| compound | symmetry | system | functional | remark | result |
|---|---|---|---|---|---|
| Cr5Cu | Cmmm | - | SG4 | - | volume 11.3 Å^3/atom |
| La3Ni2Au | P4/mmm, tetragonal | - | MACE-MPA-0 (machine-learned potential) | - | lowest zone-center optical phonon frequency (negative if imaginary) 17.45 cm⁻¹ |
| CdZn4Te5 | R3m | - | r2SCAN+D4 | - | average high-frequency dielectric constant 7.740; polarization-averaged long-wavelength refractive index 2.782 |
| BaTe3 | Cmcm, orthorhombic | - | HSE06 hybrid DFT | - | computed minimum direct band gap 0.535 eV |
| Na6OS2 | P-3m1, trigonal | - | SCAN+rVV10 | - | computed electronic band gap 2.45 eV |
| YbHgSn | P6_3mc, hexagonal | +2% equibiaxial strain in (0001) | MACE-MPA-0 (machine-learned potential) | - | volume 26.5 Å^3/atom |
| Ti2IrCu5 | C222, orthorhombic | - | r2SCAN meta-GGA | - | density ρ 9.679 g/cc; mean nearest-neighbor separation 2.579 Å; unit-cell edge length a 5.256 Å; unit cell dimension b 7.434 Å; lattice parameter c 5.319 Å; mean distance d_avg of the 12 nearest atoms from the Cu site 2.639 Å |
| BaCaAg2As2 | P-3m1 | +2% biaxial strain in the (11-20) plane | optB88-vdW | doubtful: differences from other cells or methods may come from unequal k-meshes, smearings or other settings | lowest zone-center optical phonon frequency (negative if imaginary) 28.98 cm⁻¹ |